First-principles data

[DFT (PBEsol)] CGe2Pb4Si (space group I-42m, #121): volume per atom = 27 Å3/atom
[DFT-LDA] CBiO3 (space group R-3m, #166): volume per atom = 13 Å3/atom
[vdW-DF2] intermetallic MgHf4Zn (space group P4/mmm, #123): volume per atom = 22 Å3/atom
[DFT (r2SCAN)] Sn2GeSi5 (space group Pm, #6): volume per atom = 24 Å3/atom
[DFT (r2SCAN)] IrRhPt10 (space group C2/m), +4.5% biaxial strain in the (001) plane: volume per atom = 15 Å3/atom
[PBEsol+D3] CsRbH2Cl4 (space group I422): volume per atom = 27 Å3/atom
[DFT (r2SCAN)] PtAg3 (space group Pm-3m), +3% uniaxial strain along [111]: volume per atom = 17 Å3/atom
[MACE-MPA-0 (machine-learned potential)] Mg2Sc2Ni (space group I4/mmm), +2% biaxial strain in the (001) plane: volume per atom = 21 Å3/atom